Computed values

crystal	space group	system	theory	remark	result
tetragonal Mo5Ir4Rh (1 1 0)	#123	5.8 Å slab	r2SCAN	-	work function 4.64 eV
LiMnBO3	P-6	-	PBEsol	not the ground state	largest spin moment on one atom 4.156 μB
tetragonal GdCoSi3	#107	Ni on the Si site (5-fold site), sublattice concentration 1/15	PBEsol	-	lattice constant a 4.005 Å; lattice constant c 9.463 Å; mean distance from the doped site to its nearest neighbour 2.328 Å; change in volume per atom -1.201 %
orthorhombic Nb7Mo5	#65	Ti on the Mo site (next to 4 Mo and 4 Nb), sublattice concentration 1/10	r2SCAN	-	lattice constant a 6.499 Å; lattice constant b 19.41 Å; lattice constant c 3.223 Å; mean distance from the doped site to its 8 nearest neighbours 2.791 Å; change in volume per atom 0.154 %
rhombohedral ordered In0.75Ga0.25P0.5Sb0.5	#160	neutral In-site vacancy (next to 4 P), relative to the pure elements, supercell of 32 atoms	r2SCAN	-	formation energy 3.95 eV
monoclinic NaLiMgTe2	#8	-	LDA	-	mean electron effective mass 0.17 electron masses
Rh6CoPt2	-	(100)-oriented film, ca. 11 Å thick, in the ordered crystal's own setting, outermost Rh sites occupied by Cu	HISS	-	net magnetic moment 0.75 μB per atom
monoclinic Y3LuAs2SbBi	#6	-	BEEF-vdW	-	density of states within about 0.4 eV of the Fermi level 0.175 states/eV per atom